DFT results

When Mn5FeCo6 (space group Cmmm, orthorhombic) is calculated with PBEsol, the DOS near EF (about ±0.4 eV) is 0.852 states/eV per atom, the degree of spin polarisation around EF is 62.92 % and the highest spin moment of any atom is 2.778 μ_B.